{"formula": "monoclinic stannous chloride", "sg": "#12", "case": "-1.2% biaxial strain in the (100) plane", "experimental value": "unstrained SnCl2 (Pnma): band gap = 3.9 eV", "xc": "HSE", "computed bandgap [eV]": 2.9}
{"formula": "rhombohedral V2ZnN", "sg": "#166", "case": "on the lattice of Ti2ZnN", "xc": "r²SCAN", "computed bandgap [eV]": 0.0}
{"formula": "orthorhombic Au2SiSe3", "sg": "#44", "xc": "r2SCAN+SOC", "mean density of states in a window of roughly ±0.2 eV centred on E_F [states/eV per atom]": 0.235}
{"formula": "monoclinic Na2ScBiS4", "sg": "#10", "xc": "r2SCAN+D3(BJ)-ATM", "mean atomic volume [Å3/atom]": 22}
{"formula": "tetragonal Mg2ZnO3", "sg": "#139", "case": "+2.4% uniaxial strain along [110]", "xc": "GW (G0W0@r2SCAN)", "computed direct band gap [eV]": 5.677}
{"formula": "cubic Laves phase ZrCo2", "case": "-0.8% uniaxial strain along [001]", "xc": "EAM (force field)", "strain energy per atom [meV/atom]": 0.374, "applied uniaxial stress (σ > 0 for tension) [GPa]": -1.078}
{"formula": "orthorhombic Cd2Zn3S2Se3", "sg": "#44", "case": "+1% biaxial strain in the (001) plane", "xc": "GGA-PBEsol", "remark": "doubtful", "static k value": 11}
{"formula": "Cu2MgSiS3Te", "sg": "Cm", "xc": "r2SCAN+rVV10", "average electron effective mass [m₀]": 0.32}
{"formula": "tetragonal zirconium disilicide", "sg": "#139", "xc": "r2SCAN+rVV10", "mean density of states in a window of roughly ±0.2 eV centred on E_F [states/eV per atom]": 0.692, "average Fermi velocity [10⁵ m/s]": 5.294, "ΔE relative to Cmcm [meV/atom]": 317.3}
{"formula": "AgSc4AlSe8", "sg": "P-42m", "xc": "HSE", "mean atomic volume [Å3/atom]": 29}
{"formula": "cubic perovskite strontium metasilicate", "xc": "r²SCAN", "lowest ω_opt(Γ) (< 0 if imaginary) [1/cm]": 254.8}
{"formula": "rhombohedral Cs2Rb2BeAsP", "sg": "#160", "xc": "r²SCAN", "mean atomic volume [Å3/atom]": 40}
{"formula": "rhombohedral Al7As5Sb2", "sg": "#160", "case": "at 6 GPa", "xc": "HSE", "cell length a [Å]": 4.014, "lattice parameter c [Å]": 68.97, "crystallographic density D_x [g cm⁻³]": 4.177, "⟨d_NN⟩ [Å]": 2.436, "minimum first-shell coordination distance d_min of Al [Å]": 2.403, "longest Al bond length in the first coordination shell [Å]": 2.587}
{"formula": "monoclinic ScGaAl2N4", "sg": "#10", "xc": "GGA-PBEsol", "average electron effective mass [m₀]": 0.30}
{"formula": "triclinic Bi3SbGe2O10", "sg": "#1", "xc": "r2SCAN+D3(BJ)", "remark": "doubtful: it includes the strain energy of another functional's geometry", "enthalpy of formation [eV atom⁻¹]": -1.6}
{"formula": "monoclinic Sn5GeSi3C", "sg": "#8", "xc": "GGA-PBEsol", "enthalpy of formation [eV atom⁻¹]": 0.3}